{"compound": "Ge-I", "system": "iron interstitial, at the measured lattice, charge +1, spin 3/2, about C3v symmetry, nucleus: Ge with 4 Ge at 2.43 to 2.44 Å, 4.99 Å from the atom with the most spin", "method": "DFT-HSE06", "∫(ρ↑ − ρ↓) dV over the atom's Voronoi cell [electrons]": 0.013, "s contribution to the site's PAW-sphere spin magnetisation [electrons]": 0.002, "atomic p spin population ρ_p (PAW sphere) [electrons]": 0.009}
{"compound": "monoclinic HfO2", "space_group": "P21/c", "system": "W on Hf's site next to Zr on Hf's site, charge 0, spin 1, about C1 symmetry, nucleus: Hf with 7 O at 2.04 to 2.25 Å, 3.41 Å from the atom with the most spin", "method": "PBEsol on HSE06 geometries", "∫(ρ↑ − ρ↓) dV over the atom's Voronoi cell [electrons]": 0.010}
{"compound": "tetragonal O3SrTi", "system": "substitutional tungsten impurity at the titanium site, charge +1, spin 1/2, about C1 symmetry, nucleus: W with 6 O at 1.88 to 1.97 Å, part of the defect and with the most spin", "method": "r2SCAN on HSE06 geometries", "remark": "some of the distortion may be the host's own", "∫(ρ↑ − ρ↓) dV over the atom's Voronoi cell [electrons]": 0.299}
{"compound": "4H-CSi", "system": "complex of a silicon-on-carbon antisite defect and the oxygen interstitial, 4H polytype, charge +1, spin 1/2, on the quasi-cubic site of C, about C1 symmetry, nucleus: Si with 4 C at 1.87 to 1.89 Å, 4.63 Å from the atom with the most spin", "method": "DD-PBE0 on HSE06 geometries", "remark": "this charge is never the stable one", "∫(ρ↑ − ρ↓) dV over the atom's Voronoi cell [electrons]": 0.044}
{"compound": "zincblende AsGa", "system": "complex of a substitutional tin impurity at the gallium site and a missing gallium atom, charge 0, spin 1, about Cs symmetry, nucleus: As with 3 Ga at 2.44 to 2.46 Å, with the most spin", "method": "r2SCAN on HSE06 geometries", "remark": "probably depends on the cell's size", "∫(ρ↑ − ρ↓) dV over the atom's Voronoi cell [electrons]": 0.345}
{"compound": "Si-I", "system": "complex of a substitutional bismuth atom and a substitutional carbon atom, charge 0, spin 1/2, about C3v symmetry, nucleus: Si with 4 Si at 2.35 to 2.36 Å, 9.35 Å from the atom with the most spin, mean of 3 alike", "method": "r2SCAN on HSE06 geometries", "∫(ρ↑ − ρ↓) dV over the atom's Voronoi cell [electrons]": 0.004}
{"compound": "bixbyite In2O3", "system": "complex of a substitutional gallium impurity at the indium site and a substitutional nitrogen impurity at the oxygen site, charge 0, spin 1/2, on the In site with 6 O at a mean 2.19 Å, about C1 symmetry, nucleus: In with 6 O at 2.13 to 2.23 Å, 4.19 Å from the atom with the most spin", "method": "DD-PBE0 on HSE06 geometries", "∫(ρ↑ − ρ↓) dV over the atom's Voronoi cell [electrons]": 0.000}
{"compound": "HfO4Zr", "space_group": "Pc", "system": "complex of a substitutional tungsten impurity at the hafnium site and an oxygen interstitial, polar orthorhombic phase, Hf and Zr in alternate (001) planes, charge -1, spin 1/2, about C1 symmetry, nucleus: Hf with 7 O at 2.02 to 2.35 Å, 3.66 Å from the atom with the most spin", "method": "r2SCAN on HSE06 geometries", "∫(ρ↑ − ρ↓) dV over the atom's Voronoi cell [electrons]": 0.005}
{"compound": "monoclinic O2Zr", "space_group": "P2_1/c", "system": "complex of a substitutional niobium impurity at the zirconium site and a substitutional scandium impurity at the zirconium site, charge -1, spin 1/2, about C1 symmetry, nucleus: Zr with 7 O at 2.04 to 2.29 Å, 3.41 Å from the atom with the most spin", "method": "DD-PBE0 on HSE06 geometries", "∫(ρ↑ − ρ↓) dV over the atom's Voronoi cell [electrons]": 0.009}
{"compound": "zinc-blende GaP", "space_group": "F-43m", "system": "Sn on P's site, charge 0, spin 1/2, about C1 symmetry, nucleus: Ga with 3 P at 2.35 to 2.36 Å and 1 Sn at 2.52 Å, 2.52 Å from the atom with the most spin", "method": "DD-PBE0 on HSE06 geometries", "∫(ρ↑ − ρ↓) dV over the atom's Voronoi cell [electrons]": 0.004}
{"compound": "zinc-blende InP", "space_group": "F-43m", "system": "P on In's site next to Si on In's site, charge +2, spin 1/2, about Cs symmetry, nucleus: P with 1 P at 2.25 Å and 3 In at 2.63 to 2.66 Å, 4.29 Å from the atom with the most spin", "method": "DD-PBE0 on HSE06 geometries", "∫(ρ↑ − ρ↓) dV over the atom's Voronoi cell [electrons]": 0.075}
{"compound": "beta-Ga2O3", "system": "complex of a substitutional chlorine impurity at the oxygen site and a substitutional lithium impurity at the gallium site, charge 0, spin 1/2, on the Ga site with 4 O at a mean 1.84 Å and the O site with 3 Ga at a mean 1.91 Å, about C1 symmetry, nucleus: Ga with 4 O at 1.83 to 1.86 Å, 3.28 Å from the atom with the most spin", "method": "r2SCAN on HSE06 geometries", "∫(ρ↑ − ρ↓) dV over the atom's Voronoi cell [electrons]": -0.002}
{"compound": "alpha-Al2O3", "system": "complex of a substitutional hafnium impurity at the aluminum site and a substitutional silicon impurity at the aluminum site, charge +1, spin 1/2, about C3 symmetry, nucleus: Hf with 6 O at 2.04 to 2.07 Å, part of the defect, 2.7 Å from the atom with the most spin", "method": "DD-PBE0 on HSE06 geometries", "remark": "this charge is never the stable one", "∫(ρ↑ − ρ↓) dV over the atom's Voronoi cell [electrons]": 0.116}
{"compound": "cubic diamond (C)", "system": "substitutional mercury atom, charge -1, spin 1/2, about C3v symmetry, nucleus: C with 3 C at 1.49 Å and 1 Hg at 1.96 Å, with the most spin", "method": "r2SCAN on HSE06 geometries", "∫(ρ↑ − ρ↓) dV over the atom's Voronoi cell [electrons]": 0.416}
{"compound": "zinc-blende SiGe", "space_group": "F-43m", "system": "Ni on Si's site, an ordered alloy, charge +1, spin 1/2, about C3v symmetry, nucleus: Si with 4 Ge at 2.40 Å, 7.86 Å from the atom with the most spin, mean of 3 alike", "method": "PBEsol on HSE06 geometries", "remark": "sensitive to the k-mesh", "∫(ρ↑ − ρ↓) dV over the atom's Voronoi cell [electrons]": 0.008}
{"compound": "rutile O2Sn", "system": "complex of a substitutional zinc impurity at the tin site and the hydrogen interstitial, charge 0, spin 1/2, about C1 symmetry, nucleus: Sn with 6 O at 1.99 to 2.16 Å, 2.16 Å from the atom with the most spin", "method": "r2SCAN on HSE06 geometries", "∫(ρ↑ − ρ↓) dV over the atom's Voronoi cell [electrons]": -0.007}
{"compound": "low quartz (O2Si)", "system": "complex of a substitutional magnesium impurity at the silicon site and a substitutional magnesium impurity at the silicon site, charge -1, spin 1/2, about C1 symmetry, nucleus: Si with 4 O at 1.56 to 1.64 Å, 3.88 Å from the atom with the most spin", "method": "DFT-HSE06", "∫(ρ↑ − ρ↓) dV over the atom's Voronoi cell [electrons]": 0.002, "atomic p spin population ρ_p (PAW sphere) [electrons]": 0.001, "N_d↑ − N_d↓ in the atom's PAW sphere [electrons]": 0.001}
{"compound": "A-La2O3", "system": "complex of a substitutional germanium impurity at the lanthanum site and a missing lanthanum atom, charge -1, spin 1/2, about C1 symmetry, nucleus: La with 7 O at 2.34 to 2.71 Å, 2.71 Å from the atom with the most spin", "method": "PBEsol on HSE06 geometries", "remark": "this charge is never the stable one", "∫(ρ↑ − ρ↓) dV over the atom's Voronoi cell [electrons]": -0.006}